Computed values

Task: estimate the DFT-LDA result for ordered Sn₀.₂₅Si₀.₃₇₅Ge₀.₃₇₅ (space group Pm, monoclinic) (remark: doubtful: it includes the strain energy of another functional's geometry).
Answer: mixing energy relative to SnGe₃ and SnSi₃ in the R3m structure 19.72 meV/atom